rhombohedral KNbO3 in R3m, +4.5% shear strain between [11-20] and [1-100] by mBEEF → energy relative to the unstrained structure 5.360 meV/atom, shearing stress (τ) 2.875 GPa